Computed values

Compound  Space group  System  Functional  Remark  Work function [eV]
Mg2Rh2Zn  #127  (100)-oriented surface, t_film = 12.9 Å  BEEF-vdW  -  4.04
Cl2CuLi4N  #71  (100)-oriented surface, t_film = 9.0 Å  SCAN  -  3.16
CoNi5  #123  (110)-oriented surface, t_film = 3.5 Å  HSE12  doubtful: the run may have ended in a false, metastable or unconverged electronic or spin state  4.26
IrPt4Pd3  I4/mmm  (100) surface, 3.9 Å film  HSE  -  5.47
Co2Ni2Ru  #12  (100)-oriented surface, t_film = 3.6 Å  HISS  doubtful  4.17
AlIrNiZr  #216  (110)-oriented surface, t_film = 6.6 Å  DFT-LDA  -  3.98
VRh2  -  (100) film, about 10 Å thick, with Cu for the outermost Rh  GGA-PBEsol  -  4.68
Ga2PSb  -  (010) film, about 7 Å thick ({11-20} on the underlying hexagonal axes), with B for the outermost Ga  HSE  doubtful: this k-mesh is coarse for a metal  5.16
Cu2Al5  -  (101) film, about 8 Å thick, with Ni for the outermost Cu  AM05  -  3.95
B3Ir  #187  (11-20)-oriented surface, t_film = 4.4 Å  r2SCAN+D3(BJ)+SOC  -  5.35
PdAuIn4  P4/mmm  (101) surface, 14.9 Å film  HISS  -  4.13
MgNiSc  #123  (101)-oriented surface, t_film = 9.1 Å  vdW-DF2  -  3.84
AgCu2Pt  #123  (110)-oriented surface, t_film = 7.9 Å  EV93  -  4.12
L12 Cu3Pd  #221  (311)-oriented surface, t_film = 4.4 Å  HISS  doubtful  4.60
CuMgNiSc  #216  (110)-oriented surface, t_film = 6.6 Å  TASK  -  3.43
cobalt diselenide  -  (100)-oriented slab, thickness: approx. 9 Å  HSE  -  5.38